Computed values

Calculations on migration of the O atom deeper into Cu at its (111) surface (the most weakly bound atom of an adsorbed layer of 5.9 O atoms/nm² (3 per cell), with the others left on the surface, from its most stable site on the surface to that up to 2.15 Å deep) with r2SCAN+rVV10 on rescaled rev-vdW-DF2 geometries (remark: not checked against measurements; the saddle leads to a state with another adatom moved) yield an overall activation energy (no ZPE) of 1.14 eV.
With rev-vdW-DF2, we obtain for C out-diffusion at the Si-terminated MnP-type RhSi(011) surface (axes b < a < c, 1.3 C atoms/nm², from its most stable site 2.15 to 4.3 Å deep to that up to 2.15 Å deep) (remark: not checked against measurements; a whole plane shifted sideways, so it may depend on the slab's size) an overall activation energy (no ZPE) of 1.14 eV, a ZPE-corrected barrier minus uncorrected barrier of -0.05 eV and an attempt frequency ν0 (T = 300 °C) of 1e+13 s⁻¹.
Calculations on the reaction N-H* + As(NMe2)3 → N-As(NMe2)2* + HNMe2 (first ligand exchange) on β-Si3N4(0001) functionalized with 6.0 NH2 and 6.0 NH per square nanometer (1.50 nm² cell) with RPBE//r2SCAN+rVV10 (remark: r2SCAN+rVV10 missed its lab check on barriers; includes a rearrangement after desorption) yield an effective barrier with desorption included (largest climb from any state to a later one along the reaction path) of 2.02 eV.
Calculations on F diffusion away from the bulk at the Si-terminated IrSi(011) surface (axes b < a < c, 1.3 F atoms/nm², from its most stable site 2.15 to 4.3 Å deep to that up to 2.15 Å deep) with BEEF-vdW on rescaled rev-vdW-DF2 geometries (remark: not checked against measurements; a whole plane shifted sideways, so it may depend on the slab's size) yield an overall activation energy (no ZPE) of 0.45 eV.
Calculations on the reaction O-H* + MgCp2 → O-Mg(C5H5)* + CpH (first ligand exchange) on hydroxylated β-Ga2O3(010) with 5.8 terminal and 5.8 bridging OH/nm² (1.37 nm² cell) with HSE06-D3(BJ)//r2SCAN+rVV10 (remark: r2SCAN+rVV10 missed its lab check on barriers; a higher saddle may lie on the way; the path ends above the lowest product, and the step's own rise may be far lower) yield an overall reaction barrier, maximum energy rise from any state to a subsequent state, including product desorption of 0.76 eV.
Calculations on migration of the B atom deeper into Ru at its (10-11) surface (1.5 B atoms/nm², from its most stable site up to 2.15 Å deep to that 2.15 to 4.3 Å deep) with BEEF-vdW on rescaled rev-vdW-DF2 geometries (remark: not checked against measurements; a host atom moved far off its site) yield an overall activation energy (no ZPE) of 2.11 eV.
Calculations on the reaction N-TaCl4* + H → N-TaCl3* + HCl (ligand's removal by a hydrogen atom; following N-H* + TaCl5 → N-TaCl4* + HCl; the grafted Ta is bonded to one N of the surface) on θ-TaN(0001) terminated by a full layer of NH at the sites of the next N layer (0.89 nm² cell) with r2SCAN+rVV10 (remark: not checked against measurements; a structure isn't fully relaxed; its electronic state is in doubt) yield an overall reaction barrier, maximum energy rise from any state to a subsequent state, including product desorption of 0.57 eV.
Calculations on N in-diffusion at Al/Ni-terminated NiAl(110) (the most weakly bound atom of an adsorbed layer of 5.7 N atoms/nm² (4 per cell), with the others left on the surface, from its most stable site up to 2.15 Å deep to that 2.15 to 4.3 Å deep) with RPBE on rescaled rev-vdW-DF2 geometries (remark: not checked against measurements) yield an overall activation energy (no ZPE) of 0.09 eV.